DFT results

[HSE06] an Al vacancy with added H near the interface of amorphous Al2O3 on amorphous InGaZnO4, 1.8 Å into the amorphous Al2O3 from interface 1 (remark: one site in one model; includes a wider rearrangement of the stack; not checked against measurements): hydrogen binding energy (positive when bound, relative to the free atom) for a charge-conserving reaction at q = -2 = 5.39 eV, H binding energy with E_F at the conduction band edge of a-InGaZnO₄ (free-atom reference, positive = bound) = 3.78 eV
[HSE06] C on O's site with added H near the interface of amorphous HfO2 on amorphous InGaZnO4, 1.0 Å into the amorphous InGaZnO4 from interface 2 (remark: one site in one model; includes a wider rearrangement of the stack; the passivant doesn't stay bonded at the defect; an unsure charge correction; not checked against measurements): hydrogen binding energy (positive when bound, relative to the free atom) for a charge-conserving reaction at q = +6 = 0.98 eV, hydrogen binding energy (positive when bound, relative to the free atom) for a charge-conserving reaction at q = +5 = 3.77 eV, energy required to remove the H atom to a free atom, with the Fermi level at the VBM of amorphous InGaZnO₄ = 4.95 eV, binding energy of H relative to a free H atom (positive if bound), Fermi level at midgap of amorphous InGaZnO₄ = 3.64 eV, H binding energy with E_F at the conduction band edge of a-InGaZnO₄ (free-atom reference, positive = bound) = 2.94 eV
[HSE06] SiO2 on Si0.75Ge0.25(001) strained to Si, Si dangling bond (backed by two Si and one Ge, a model of the Pb1 centre) with added H near the interface, 1.0 Å into the Si0.75Ge0.25 from interface 1 (remark: one site in one model; a lower structure may be missing; this method missed its lab check): hydrogen binding energy (positive when bound, relative to the free atom) for a charge-conserving reaction at q = 0 = 3.32 eV, H BE w.r.t. isolated atom (Fermi level at Si₀.₇₅Ge₀.₂₅ VB maximum, positive = bound) = 3.32 eV, energy cost of removing the bound H as a free atom with E_F at mid-gap of Si₀.₇₅Ge₀.₂₅ = 3.32 eV, H removal energy referenced to the free atom at E_F = E_v + E_g of Si₀.₇₅Ge₀.₂₅ (positive if bound) = 3.20 eV
[HSE06] Si vacancy with added H near the interface of nitrided SiO2 on 4H-SiC(11-20), 2.2 Å into the 4H-SiC from interface 1 (remark: one site in one model; a nearby site is lower; a lower state of another sort isn't counted; not checked against measurements): hydrogen binding energy (positive when bound, relative to the free atom) for a charge-conserving reaction at q = -3 = 4.50 eV, H binding energy E_b (free-atom reference, positive if bound, E_F at the 4H-SiC CBM) = 4.50 eV
[r2SCAN] N vacancy with added H near the SiO₂/GaN(11̄00) interface, 0.5 Å into the GaN from interface 1 (remark: one site in one model; includes a wider rearrangement of the stack; the carrier is trapped on other atoms nearby; not checked against measurements): hydrogen binding energy (positive when bound, relative to the free atom) for a charge-conserving reaction at q = 0 = 2.57 eV, H removal energy referenced to the free atom at E_F = E_v + E_g of GaN (positive if bound) = 2.57 eV
[HSE06] V_N–H complex near the pseudomorphic Al₀.₂₅Ga₀.₇₅N/GaN(0001) interface, 1.0 Å into the Al0.25Ga0.75N from interface 1, the Ga face, (0001), of GaN against Al0.25Ga0.75N (remark: one site in one model; the passivant doesn't stay bonded at the defect; not checked against measurements): hydrogen binding energy (positive when bound, relative to the free atom) for a charge-conserving reaction at q = +2 = 3.31 eV, H BE w.r.t. isolated atom (Fermi level at GaN VB maximum, positive = bound) = 2.79 eV, energy cost of removing the bound H as a free atom with E_F at mid-gap of GaN = 2.13 eV
[HSE06] C on O's site with added H near the interface of amorphous Al2O3 on β-Ga2O3(-201), 0.8 Å into the β-Ga2O3 from interface 1 (remark: one site in one model; not checked against measurements): hydrogen binding energy (positive when bound, relative to the free atom) for a charge-conserving reaction at q = 0 = 2.25 eV, hydrogen binding energy (positive when bound, relative to the free atom) for a charge-conserving reaction at q = -1 = 3.66 eV, binding energy (positive if bound) relative to a free H atom (Fermi level at the CBM of β-Ga2O3) = 3.66 eV
[r2SCAN] missing O atom with H added, near the boundary of amorphous ZrO₂ on amorphous Al₂O₃, 5.4 Å into the amorphous ZrO2 from interface 1 (remark: one site in one model; a lower structure may be missing; the passivant doesn't stay bonded at the defect; includes a wider rearrangement of the stack; not checked against measurements): energy required to remove the H atom to a free atom, with the Fermi level at the VBM of amorphous ZrO₂ = 4.65 eV, binding energy of H relative to a free H atom (positive if bound), Fermi level at midgap of amorphous ZrO₂ = 2.65 eV
[r2SCAN] N_O + H near the interface of amorphous Al₂O₃ on amorphous InGaZn₄O₇, 0.3 Å into the amorphous Al2O3 from interface 1 (remark: one site in one model; includes a wider rearrangement of the stack; not checked against measurements): hydrogen binding energy (positive when bound, relative to the free atom) for a charge-conserving reaction at q = 0 = 4.37 eV
[r2SCAN] a Ga vacancy with added H near the interface of Al2O3 on GaN(0001), 3.4 Å into the GaN from interface 1, the Ga face, (0001), of GaN against Al2O3 (remark: one site in one model; the defect moves or rebonds away from this site; includes a wider rearrangement of the stack; not checked against measurements): hydrogen binding energy (positive when bound, relative to the free atom) for a charge-conserving reaction at q = +4 = 4.32 eV, hydrogen binding energy (positive when bound, relative to the free atom) for a charge-conserving reaction at q = +3 = 4.08 eV, hydrogen binding energy (positive when bound, relative to the free atom) for a charge-conserving reaction at q = +2 = 3.83 eV, hydrogen binding energy (positive when bound, relative to the free atom) for a charge-conserving reaction at q = +1 = 4.69 eV, H BE w.r.t. isolated atom (Fermi level at GaN VB maximum, positive = bound) = 4.20 eV, energy cost of removing the bound H as a free atom with E_F at mid-gap of GaN = 4.64 eV
[HSE06] (V_N + H) near the interface of polar-oriented GaN with overlying Si₃N₄, 5.1 Å into the amorphous Si3N4 from interface 1, the Ga face, (0001), of GaN against Si3N4 (remark: one site in one model; includes a wider rearrangement of the stack; the passivant doesn't stay bonded at the defect; its rebonding leaves an atom further out short of a bond; its depth differs with its charge; not checked against measurements): hydrogen binding energy (positive when bound, relative to the free atom) for a charge-conserving reaction at q = +1 = 3.30 eV, hydrogen binding energy (positive when bound, relative to the free atom) for a charge-conserving reaction at q = 0 = 2.81 eV, energy cost of removing the bound H as a free atom with E_F at mid-gap of GaN = 3.76 eV, H removal energy referenced to the free atom at E_F = E_v + E_g of GaN (positive if bound) = 2.70 eV